Calculated properties

beta-magnesium molybdate, [100] axis strained by +4.5%, remaining dimensions unchanged / r2SCAN meta-GGA (remark: doubtful) / hole effective mass m$_h$* harmonically averaged over directions: 6.304 mₑ
C$_6$H$_6$N$_2$O$_2$Te in P$\bar{1}$, P = 1.5 GPa / r2SCAN+D3(BJ) / theoretical lowest direct band-gap energy E$_{dir}$: 2.260 eV
Zn$_2$P$_2$O$_7$ (dizinc pyrophosphate) in P2$_1$/c / MS1 (remark: doubtful: it includes the strain energy of another functional's geometry) / formation energy from the elements: -2.0 eV atom⁻¹; vs measured: Zn2P2O7 (C2/c): formation enthalpy = -600 kcal/mol (single crystal, 298.15 K)
La$_6$As$_3$PSe$_2$ in C2/m / r2SCAN meta-GGA / Debye temperature (elastic): 287.8 K
Pt2AgNiSi4 in Pm, +1.5% biaxial strain in the (001) plane / r2SCAN meta-GGA / near-Fermi-level density of states (DOS, window half-width ≈ 0.2 eV): 0.311 states/eV per atom / E$_{strain}$: 3.934 meV atom⁻¹ / ⟨σ$_∥$⟩ (tension positive): 2.809 GPa
Bi$_4$CaO$_6$Br$_2$ in I4/mmm / r2SCAN+D3(BJ) / bulk modulus K: 48 GPa
VTa$_4$CrB$_6$ in P2/m / r2SCAN meta-GGA / Debye temperature (elastic): 570.1 K
Nb2SSeTe2 in P3m1, P3m1 order with 31% unlike pairs / HSE06+D3(BJ) / near-Fermi-level density of states (DOS, window half-width ≈ 0.4 eV): 0.606 states/eV per atom
Ge$_5$SnS$_5$Se in P3m1, P = 3 GPa / DFT (PBEsol) / a-axis lattice constant: 3.776 Å / c-axis lattice parameter: 18.77 Å / theoretical density: 5.167 g/cm³ / mean nearest-neighbour distance: 2.624 Å / shortest S nearest-neighbour distance: 2.585 Å / maximum distance from S to its first-shell neighbors: 2.750 Å
MgLaNi2In2 in P-3m1 / HSE06 hybrid DFT / near-Fermi-level density of states (DOS, window half-width ≈ 0.2 eV): 0.590 states/eV per atom
C$_{12}$H$_{12}$S$_4$ in P2$_1$/c, P = 1 GPa / r2SCAN+D3(BJ) / maximum distance from C to its first-shell neighbors: 1.492 Å / relative volume variation: -5.756 %
Mg2GeSiO6 in Cc, -1.2% uniaxial strain along [001] / PBE0@PBE / theoretical lowest direct band-gap energy E$_{dir}$: 6.288 eV